{"formula": "oxygen on the Ru(0001)-supported Pt monolayer following 1 L O₂ exposure at 450 K", "xc": "kinetic Monte Carlo on r2SCAN (VASP)", "oxygen coverage [ML]": 0.00}
{"formula": "a Σ3 twist (110) grain boundary in W with O for its tight atom", "xc": "LDA (CP2K, on a learned potential's structure, mesh ang: 28, transmission mesh ang: 130)", "GB resistance-area product (RA) [fΩ m²]": 1.752}
{"formula": "Mo Σ5(310) GB with two O interstitials (sites 1 and 3) and substitutional C (compressed site)", "xc": "DFT (r2SCAN)", "grain boundary excess volume [Å]": 1.84, "GB resistance-area product (RA) [fΩ m²]": 1.968}
{"formula": "O on Ru(0001) under -3.5% strain", "xc": "the mean of r2SCAN and BEEF-vdW", "oxygen adsorption energy (θ = 1/4 ML) [eV]": -2.63, "wavenumber of the perpendicular mode of adsorbed O at 1/4 ML [cm-1]": 515, "energy change on swapping the surface and subsurface layers under oxygen [eV atom⁻¹]": 0.00}
{"formula": "tin impurity occupying silicon site 1 in plane 4, surrounded by 4 Si, at an amorphous Ti₀.₅₀Si₀.₅₀ contact on silicon (sample 14)", "xc": "r2SCAN (our DFT code, on VASP's structure, k points: 4, spin orbit: False)", "impurity segregation energy from the bulk [eV]": -0.05, "electron injection barrier shift [eV]": 0.009}
{"formula": "substitutional S on Si site 8, coordinated by 5 Ti and 4 Si, on the film side of the interface between Si and amorphous Ti₀.₅₀Si₀.₅₀ (wide sample 10)", "xc": "r2SCAN (VASP, relaxed, cutoff ev: 450, datasets: semicore)", "impurity segregation energy from the bulk [eV]": -1.58, "electron injection barrier shift [eV]": 0.008, "ΔV on dopant incorporation [Å³]": 1.42}
{"formula": "As diffusion along Si⁴⁺–O–Si⁴⁺ in a-SiO₂ (model A, crossing 12, ∠Si–O–Si = 129°)", "xc": "HSE06 (CP2K, on relaxed structures)", "formation energy referenced to the atom in crystalline Si [eV]": 2.50}
{"formula": "second configuration of the Cu Σ17(530) GB", "xc": "DFT (r2SCAN)", "boundary energy γ [J m⁻²]": 1.31, "grain boundary excess volume [Å]": 0.423, "GB resistance-area product (RA) [fΩ m²]": 0.208}
{"formula": "a-Ti₀.₅₀Si₀.₅₀/Si contact sample #3 with Si-site B in the film (site #2, neighbors 4 × Ti, 4 × Si)", "xc": "DFT (r2SCAN)", "ΔV on dopant incorporation [Å³]": -5.38, "energy change remaining after removal of the dopant [eV]": 0.00040, "magnitude of the volume change remaining once the dopant is removed [Å³]": 0.14}
{"formula": "O2 on V(110), with oxygen at 3/8 ML, away from the pair", "xc": "the mean of r2SCAN and BEEF-vdW", "activation energy for O₂ dissociation [eV]": 0.00, "O₂ dissociative chemisorption energy [eV]": -8.92, "Φ before O₂ adsorption [eV]": 4.99}
{"formula": "a Σ9(221) grain boundary in Rh with C in hole 1", "xc": "r2SCAN (our DFT code, on a learned potential's structure, mesh ang: 32)", "mean segregation energy ΔE_seg per point defect [eV]": -0.0300}
{"formula": "C migration along O–Hf–NH (Hf substituting for Si⁴⁺ and NH for O) at the Si(110)/SiO₂ interface (model A, site 8, Si–O–Si angles 129° and 153°)", "xc": "r2SCAN (VASP, relaxed, arrangements: 3)", "reaction energy ΔE for the diffusion step [eV]": -2.10}
{"formula": "aluminum impurity occupying silicon site 1 in plane 4, surrounded by 4 Si, at an amorphous Ti₀.₅₀Si₀.₅₀ contact on silicon (sample 14)", "xc": "DFT (r2SCAN)", "ΔV on dopant incorporation [Å³]": -0.632, "energy change remaining after removal of the dopant [eV]": 0.00055, "magnitude of the volume change remaining once the dopant is removed [Å³]": 0.34}
{"formula": "Σ27(115) CSL boundary in copper with S substituted for the loosely packed Cu atom", "xc": "PET-MAD (a learned potential, grain ang: 16, relaxed ang: 11)", "mean segregation energy ΔE_seg per point defect [eV]": 0.0200, "boundary energy γ [J m⁻²]": 0.8, "grain boundary excess volume [Å]": 1.25}
{"formula": "phosphorus impurity occupying silicon site 2 in plane 4, surrounded by 4 Si, at an amorphous Co₀.₅₀Si₀.₅₀ contact on silicon (sample 2)", "xc": "HSE06 with spin–orbit coupling", "impurity segregation energy from the bulk [eV]": -0.71, "electron injection barrier shift [eV]": -1.05}
{"formula": "Se for Si in plane 2 (site 2, with 2 Ti and 3 Si as neighbours) at a contact of amorphous Ti0.50Si0.50 on Si, sample 14", "xc": "DFT (r2SCAN)", "ΔV on dopant incorporation [Å³]": 14.4, "energy change remaining after removal of the dopant [eV]": 0.65, "magnitude of the volume change remaining once the dopant is removed [Å³]": 17}